Simulation summary

- O vacancy with 2 added H atoms near the amorphous HfO<sub>2</sub>/amorphous InGa<sub>3</sub>Zn<sub>2</sub>O<sub>8</sub> interface, 0.2 Å into the amorphous HfO2 from interface 1: TASK (remark: one site in one model; shallow levels aren't counted; the passivant doesn't stay bonded at the defect) lowest-formation-energy charge state with the Fermi level at the valence band edge of amorphous InGa<sub>3</sub>Zn<sub>2</sub>O<sub>8</sub> 4 e, charge state of lowest formation energy at the conduction band minimum of amorphous InGa<sub>3</sub>Zn<sub>2</sub>O<sub>8</sub> 2 e
- an O vacancy with added S near the interface of amorphous Al2O3 on amorphous InGa3Zn2O8, 0.3 Å into the amorphous InGa3Zn2O8 from interface 1: r2SCAN meta-GGA (remark: one site in one model; shallow levels aren't counted; includes a wider rearrangement of the stack) lowest-formation-energy charge state with the Fermi level at the valence band edge of amorphous InGa<sub>3</sub>Zn<sub>2</sub>O<sub>8</sub> 3 e, charge state of lowest formation energy at the conduction band minimum of amorphous InGa<sub>3</sub>Zn<sub>2</sub>O<sub>8</sub> 0.00 e